Q: What does PBE give for Fe4NbTi [F-43m, #216] (keeping the ZrNbFe4 lattice) (remark: doubtful)?
A: The average nearest-neighbor distance is 2.583 Å and the mean Ti-site bond distance (CN = 16) is 2.898 Å.

Task: estimate the revTPSS result for hexagonal lanthanum(III) oxide [P-3m1, #164] (remark: doubtful).
Answer: reciprocal of the direction-averaged inverse hole effective mass 1.897 m0

Task: estimate the WC result for ordered ZnGe0.5Si0.5N2 [P21, #4] (-3% [100] uniaxial strain, lateral dimensions fixed).
Answer: theoretical energy gap 2.51 eV

Q: What does rev-vdW-DF2 give for ordered WSnSe0.5Te3.5 [Pm, #6]?
A: The mean atomic volume is 28.9 Å^3/atom.

Q: What does PBEsol give for GaY7N8 [P-6m2, #187]?
A: The reciprocal of the direction-averaged inverse hole effective mass is 0.318 m0.

Task: estimate the AM05 result for YAlN2 [R-3m].
Answer: single-crystal elastic constant C13 96.19 GPa, single-crystal elastic constant C33 411.8 GPa, single-crystal elastic constant C44 112.5 GPa, ν (Hill average) 0.267, longitudinal wave speed cL in a polycrystal 8.024 km/s and shear sound speed (polycrystalline) 4.523 km/s

Q: What does PET-OMat-S (machine-learned potential) give for AlGa2PAs2 [P3m1, #156]?
A: The Voigt–Reuss–Hill shear modulus is 41.07 GPa, the Young's modulus E in the Hill approximation is 102.1 GPa, the single-crystal elastic constant C11 is 127.5 GPa, the single-crystal elastic constant C12 is 39.22 GPa, the single-crystal elastic constant C13 is 31.41 GPa and the single-crystal elastic constant C33 is 137.8 GPa.

Q: What does GW (G₀W₀@LDA) give for Al3P2As [P3m1, #156]?
A: The theoretical Eg (direct) is 2.851 eV.

Q: What does SevenNet-0+D3(BJ) (machine-learned potential) give for TiSiN2O [Cc, #9] (remark: without LO-TO splitting)?
A: The ω_max(Γ) is 914 cm⁻¹.

Q: What does PBEsol give for WTeS6 [P4/mmm]?
A: The mean atomic volume is 28.7 Å^3/atom.

Task: estimate the PET-OMAD-S (machine-learned potential) result for VTaN2 [P-6, #174] ((0001) plane strained biaxially by +1%).
Answer: mean atomic volume 10.5 Å^3/atom

Q: What does PBE give for CoIrNi [P3m1, #156] (remark: doubtful)?
A: The density of states within about 0.4 eV of the Fermi energy is 1.348 states/eV per atom and the largest single-site spin moment (m_max) is 1.747 μB.